Computed values

compound & symmetry & case & functional & remark & result & lab value \\
\hline
TiCoNiCu & Pmmm & - & hybrid DFT (HSE06) & - & cell volume per atom 11.6 Å^3/atom & - \\
Cu2NCl & P-6m2 & - & DFT (r2SCAN) & - & density of states N(E) averaged over approximately EF ± 0.4 eV 0.652 states/eV per atom; spin polarization near the Fermi level -14.95 %; largest on-site spin moment 0.700 μ_B & - \\
Mn2N & Pnnm & +2% biaxial strain in the (001) plane & DFT (PBEsol) & - & density of states N(E) averaged over approximately EF ± 0.2 eV 0.754 states/eV per atom; spin polarization near the Fermi level 3.46 %; largest on-site spin moment 1.740 μ_B; strain energy per atom 8.481 meV/atom; mean in-plane stress σ∥ (positive = tensile) 7.462 GPa & unstrained Mn2N (orthorhombic, Pbcn): ordered moment 1.6 μB (for Mn, 120 K) \\
PbSn4S5 & C2/m & - & PET-OMat-S (machine-learned potential) & without LO-TO splitting & highest phonon wavenumber at q = 0 (without LO–TO splitting) 209 cm⁻¹ & - \\